DFT results

1. tetragonal Au2Pt in I4/mmm, no. 139, neutral gold interstitial (Au(i)), 27-atom supercell, Pt-rich conditions: DFT (PBEsol) (remark: doubtful) ΔEf 6.7 eV
2. rhombohedral MoScO2 in R-3m, no. 166: PBEsol+DMFT largest local d moment surviving at long times in the paramagnet 0.601 μ_B, largest instantaneous d-shell moment m_inst 2.044 μ_B, quasiparticle mass enhancement 1.529
3. In7Al in Fm-3m, Cd substituting for In (next to 12 In), 1 in 28: HSE12s (remark: doubtful) DOS near EF (about ±0.4 eV) 0.523 states/eV per atom
4. TaNb2 in I4/mmm, (001) surface, 19.7 Å film: rev-vdW-DF2 (remark: doubtful: it includes the strain energy of another functional's geometry) specific surface energy 2.6 J/m2
5. chalcopyrite ZnSnAs2 in I-42d, Fe substituting for Sn, 1 in 10: r²SCAN+rVV10 net spin magnetization integrated over the cell 4 μ_B, maximum spin magnetic moment on a single atom 3.424 μ_B
6. hexagonal AlNb4C2P in P-6m2, no. 187, mercury-on-aluminum substitution (HgAl), 1 out of 4: PET-OMat-S (machine-learned potential) substitution energy E_sub 0.8 eV
7. orthorhombic Hg3SSe2 in Cmc21, no. 36, (100) surface plane, 19.2-Å-thick slab: LAK ionization potential (IP) 5.6 eV
8. monoclinic GeSeS in Pc, no. 7: DFT (LDA) orientationally averaged effective hole mass (harmonic average) 0.513 m₀